With r²SCAN, we obtain for monoclinic NbNiGe₂Si₂ (C2) (remark: doubtful: it includes the strain energy of another functional's geometry) a formation energy of 0.07 eV/atom.

With r²SCAN, we obtain for tetragonal Pb₂ZrNbO₆ (P4mm) (remark: doubtful: it includes the strain energy of another functional's geometry) a formation energy of -2.46 eV/atom.

With LDA, we obtain for orthorhombic Pb₃ZrTi₂O₉ (Cmmm) a formation energy of -2.75 eV/atom.

With LDA, we obtain for orthorhombic WRe₃O₁₂ (Pmm2) a formation energy of -1.92 eV/atom.